Computed values

GaO [Immm, no. 71] (+1.5% biaxial strain in the (001) plane) was studied in GGA-PBEsol, where its maximum first-shell bond length around oxygen equals 2.116 Å and its out-of-plane strain ε_⊥ for the (001) orientation equals -0.845 %.

Within HSE, Na4H2O2BrCl [Pm] (-1% uniaxial strain along [010]) is found to have a maximum first-shell bond length around oxygen of 0.961 Å and a mean transverse strain ε_trans of 0.309 %.

MoTlOCl4 [C2, no. 5] (-1.5% biaxial strain in the (100) plane) was studied in r²SCAN+rVV10, where its maximum first-shell bond length around oxygen equals 1.694 Å and its out-of-plane strain ε_⊥ for the (100) orientation equals 1.656 %.

Within r²SCAN, Mg3V2O8 [Cmce, no. 64] (+1% biaxial strain in the (100) plane) is found to have a maximum first-shell bond length around oxygen of 1.799 Å and an out-of-plane strain ε_⊥ for the (100) orientation of -0.657 %.

LiC2O2 [C2/m, no. 12] (-1% biaxial strain in the (010) plane) was studied in HSE, where its maximum first-shell bond length around oxygen equals 1.249 Å and its out-of-plane strain ε_⊥ for the (010) orientation equals 0.507 %.

Sc4La3BiO12 [P1] (-2% biaxial strain in the (001) plane) was studied in r²SCAN, where its maximum first-shell bond length around oxygen equals 2.456 Å and its out-of-plane strain ε_⊥ for the (001) orientation equals 1.451 %.

Within r²SCAN, Ba2BiSbO6 [C2/m, no. 12] (+2% uniaxial strain along [100]) is found to have a maximum first-shell bond length around oxygen of 2.010 Å and a mean transverse strain ε_trans of -0.558 %.

Rb2Zn2OSe2 [C2/m] (+2% uniaxial strain along [100]) was studied in r²SCAN, where its maximum first-shell bond length around oxygen equals 1.901 Å and its mean transverse strain ε_trans equals -0.458 %.

Ta2O5 [Cmmm, no. 65] (at 4.5 GPa) was studied in GGA-PBEsol, where its maximum first-shell bond length around oxygen equals 2.182 Å and its volumetric change equals -1.867 %.

Ba2CuO3 [Immm] (+1.5% biaxial strain in the (001) plane) was studied in r²SCAN, where its maximum first-shell bond length around oxygen equals 2.089 Å and its out-of-plane strain ε_⊥ for the (001) orientation equals -1.088 %.

CaAl2O4 [P21/m] (-1.2% uniaxial strain along [100]) was studied in r²SCAN, where its maximum first-shell bond length around oxygen equals 1.978 Å and its mean transverse strain ε_trans equals 0.206 %.

KAuO2 [Cmcm, no. 63] was studied in r²SCAN, where its maximum first-shell bond length around oxygen equals 2.010 Å.